Simulation summary

With DFT-PBEsol, we obtain for Fe5Ni3 in #21 (under +2% of biaxial strain in the (001) plane ({110} on the underlying cubic axes)) an electronic DOS in a window of about ±0.4 eV centered on the Fermi energy of 1.090 states/eV per atom, an electron spin polarization in an energy window around EF of -38.63 % and a maximum spin magnetic moment on a single atom of 2.587 μ_B.
With RPBE, we obtain for TiTaNi2Al4 in #25 an electronic DOS in a window of about ±0.4 eV centered on the Fermi energy of 0.786 states/eV per atom.